Compound & Space group & Theory & Remark & E$_f$ [eV/atom] \\
\hline
MnNiZn$_6$ & Fm$\bar{3}$m & MACE-MPA-0 (machine-learned potential) & not the ground state & -0.08 \\